Simulation summary

According to GGA-PBEsol, Rh2NiCuAl4 (space group Amm2) (at 10 GPa) (remark: doubtful: the average over energy may be far from the value at the Fermi level itself, and can even change the other way) has a density of states N(E) averaged over approximately E_F ± 0.2 eV of 0.363 states/eV per atom.

At the GGA-PBEsol level, CoPd5 (space group R32, no. 155) (pressurized to 12 GPa) shows a density of states N(E) averaged over approximately E_F ± 0.2 eV of 1.284 states/eV per atom, a spin polarisation of the electronic states near the Fermi level of -62.78 %, a maximum site-projected spin moment of 2.114 Bohr magnetons, a magnetocrystalline anisotropy energy (MAE, easy axis positive) of -0.075 meV/atom, a magnetocrystalline anisotropy energy per unit volume (positive values favor an easy axis) of -0.903 MJ/m³ and an element-resolved orbital moment for the most magnetic element of 0.110 Bohr magnetons.

At the HSE level, RhAgNiAl5 (space group P3m1, no. 156) (pressurized to 6 GPa) shows a density of states N(E) averaged over approximately E_F ± 0.2 eV of 0.167 states/eV per atom.

According to vdW-DF-C09, CaIr2In2 (space group I4/mmm, no. 139) (+3% strain along the [001] axis, no transverse cell relaxation) has a density of states N(E) averaged over approximately E_F ± 0.2 eV of 0.486 states/eV per atom, an E_strain of 11.03 meV/atom and a uniaxial stress σ (positive in tension) of 5.417 GPa.

According to vdW-DF-cx, CaAg2GeO4 (space group I222, no. 23) has a density of states N(E) averaged over approximately E_F ± 0.2 eV of 0.064 states/eV per atom.

According to rev-vdW-DF2, Ti2ZrSe5Te (space group P3m1, no. 156) (under biaxial strain of +3% in the (0001) plane, other dimensions fixed) (remark: doubtful: the average over energy may be far from the value at the Fermi level itself, and can even change the other way) has a density of states N(E) averaged over approximately E_F ± 0.2 eV of 0.292 states/eV per atom.

According to GGA-PBEsol, MnAl2Ge (space group Cmcm, no. 63) ((010) biaxial strain, ε = -1.5%) has a density of states N(E) averaged over approximately E_F ± 0.2 eV of 0.463 states/eV per atom, a spin polarisation of the electronic states near the Fermi level of -36.98 %, a maximum site-projected spin moment of 0.649 Bohr magnetons, an E_strain of 4.744 meV/atom and a half-trace of the in-plane stress tensor (compression negative) of -3.167 GPa.

At the r²SCAN level, La2In2Ge2O (space group I4/mmm) shows a density of states N(E) averaged over approximately E_F ± 0.2 eV of 0.496 states/eV per atom, a shear modulus (VRH average) of 35.70 GPa, a VRH-averaged elastic modulus E of 90.56 GPa, an elastic stiffness c11 of 113.8 GPa, an elastic stiffness c12 of 44.16 GPa and an elastic stiffness c13 of 29.66 GPa.

At the GGA-PBEsol level, Mo2IrCo5 (space group Amm2, no. 38) shows a density of states N(E) averaged over approximately E_F ± 0.2 eV of 0.843 states/eV per atom, a spin polarisation of the electronic states near the Fermi level of 4.51 % and a maximum site-projected spin moment of 0.552 Bohr magnetons.

At the HSE12s level, BaZnAlGa2 (space group Imm2, no. 44) shows a density of states N(E) averaged over approximately E_F ± 0.2 eV of 0.295 states/eV per atom.

At the GGA-PBEsol level, Ta7Co (space group Im-3m, no. 229) (in the unit cell of V7Co) shows a density of states N(E) averaged over approximately E_F ± 0.2 eV of 0.594 states/eV per atom and a maximum site-projected spin moment of 0.000 Bohr magnetons.

According to r²SCAN, Co2InBi2 (space group P21/m) (remark: doubtful) has a density of states N(E) averaged over approximately E_F ± 0.2 eV of 0.752 states/eV per atom.

According to revTPSS, Np (space group P4/nmm, no. 129) (under biaxial strain of +3% in the (001) plane, other dimensions fixed) has a density of states N(E) averaged over approximately E_F ± 0.2 eV of 2.583 states/eV per atom.

At the MS2 level, AgCuCl6 (space group R-3, no. 148) (pressurized to 1.5 GPa) shows a density of states N(E) averaged over approximately E_F ± 0.2 eV of 0.647 states/eV per atom.

According to r²SCAN, Re8Ge (space group I4/mmm, no. 139) has a density of states N(E) averaged over approximately E_F ± 0.2 eV of 0.656 states/eV per atom.

At the AM05 level, SnB2MoO6 (space group R-3, no. 148) shows a density of states N(E) averaged over approximately E_F ± 0.2 eV of 0.442 states/eV per atom, a spin polarisation of the electronic states near the Fermi level of 100 % and a maximum site-projected spin moment of 1.633 Bohr magnetons.

At the r2SCAN+rVV10 level, HfTiVS6 (space group P312, no. 149) shows a density of states N(E) averaged over approximately E_F ± 0.2 eV of 0.350 states/eV per atom, a spin polarisation of the electronic states near the Fermi level of 92.12 % and a maximum site-projected spin moment of 1.189 Bohr magnetons.

According to DFT-LDA, MgGa2 (space group I4/mmm, no. 139) has a density of states N(E) averaged over approximately E_F ± 0.2 eV of 0.370 states/eV per atom.

At the HISS level, ScNb3C2P2 (space group P3m1) (+1% uniaxial strain along [1-100]) shows a density of states N(E) averaged over approximately E_F ± 0.2 eV of 0.174 states/eV per atom, an E_strain of 1.159 meV/atom and a uniaxial stress σ (positive in tension) of 2.924 GPa.

At the optB86b-vdW level, AgAuO2 (space group Cmcm, no. 63) (in the unit cell of NaAuO2) shows a density of states N(E) averaged over approximately E_F ± 0.2 eV of 0.128 states/eV per atom.

At the HISS level, YPd5Al4 (space group P4/mmm, no. 123) (-1.5% uniaxial deformation along [100]) shows a density of states N(E) averaged over approximately E_F ± 0.2 eV of 0.301 states/eV per atom.

At the r²SCAN level, Nb3Ti2Mo2 (space group R-3m, no. 166) shows a density of states N(E) averaged over approximately E_F ± 0.2 eV of 1.085 states/eV per atom.

At the r2SCAN+SOC level, Ta4SnC2As (space group P-6m2) shows a density of states N(E) averaged over approximately E_F ± 0.2 eV of 0.361 states/eV per atom.

At the HSE06+D3(BJ) level, HfZr2STe5 (space group Cm, no. 8) ((001) biaxial strain, ε = -0.5%) shows a density of states N(E) averaged over approximately E_F ± 0.2 eV of 0.118 states/eV per atom.

At the DFT-LDA level, LiB (space group P63/mmc) shows a density of states N(E) averaged over approximately E_F ± 0.2 eV of 0.158 states/eV per atom.

At the r²SCAN level, W4Ru2CoCu (space group Amm2) (+2% uniaxial strain along [001]) shows a density of states N(E) averaged over approximately E_F ± 0.2 eV of 0.655 states/eV per atom and a uniaxial stress σ (positive in tension) of 5.815 GPa.

According to GGA-PBEsol, Cu2ZnSnSe2Te2 (space group C2) (+2.25% uniaxial strain along [001]) has a density of states N(E) averaged over approximately E_F ± 0.2 eV of 0.084 states/eV per atom, an E_strain of 1.606 meV/atom and a uniaxial stress σ (positive in tension) of 0.946 GPa.

According to r²SCAN, HgCoS2 (space group P63/mmc, no. 194) (in the unit cell of AuCoS2) has a density of states N(E) averaged over approximately E_F ± 0.2 eV of 0.485 states/eV per atom.

According to HSE, Co3CuNi4 (space group Cm, no. 8) ((001) biaxial strain, ε = -3%) has a density of states N(E) averaged over approximately E_F ± 0.2 eV of 0.222 states/eV per atom, a spin polarisation of the electronic states near the Fermi level of -10.58 % and a maximum site-projected spin moment of 2.174 Bohr magnetons.

At the LDA (VWN) level, MoCo2Cu (space group I4/mmm, no. 139) shows a density of states N(E) averaged over approximately E_F ± 0.2 eV of 0.634 states/eV per atom and a ⟨v_F⟩ of 3.531 10⁵ m/s.

According to BEEF-vdW, MnIr2Al4 (space group R-3m, no. 166) has a density of states N(E) averaged over approximately E_F ± 0.2 eV of 0.320 states/eV per atom, a spin polarisation of the electronic states near the Fermi level of -21.77 % and a maximum site-projected spin moment of 3.154 Bohr magnetons.

According to r²SCAN, Sc2CuC2 (space group C2/m, no. 12) has a density of states N(E) averaged over approximately E_F ± 0.2 eV of 0.361 states/eV per atom.